GFN1-xTB (tight binding) gives HfTiV₂N₄ (hafnium titanium vanadium nitride) (P2/m) (+2% biaxial strain parallel to (001)) (remark: doubtful: it relaxed to a cell whose proportions differ from the given one's by over 8%) an E_strained − E_unstrained of 6.886 meV/atom and an average in-plane stress (tensile positive) of 6.151 GPa. DFT (LDA) predicts that Ga₂Al₃P₃As₂ (Cm) (remark: doubtful) has an electron effective mass of 0.34 m₀.